Calculated properties

According to optB88-vdW, NaKInGaF6 (F-43m) (remark: doubtful: the cell and its end members may not have kept one structure) has an energy of mixing from NaIn2GaF6 and NaK2GaF6 in the Fm-3m structure of 1.090 meV/atom.